First-principles data

Crystal & Symmetry & Theory & Tl 6s orbital occupancy per atom & Occupied Tl 6s band centre relative to the VBM [eV] & Tl 6p orbital occupancy per atom & Br 4p orbital occupancy per atom & Occupied Br 4p band centre relative to the VBM [eV] \\
\hline
NaTl$_{2}$SrBr$_{5}$ & Cmc2$_{1}$ & r2SCAN+rVV10 & 2.0 & -3.47 & 0.8 & 5.6 & -1.60 \\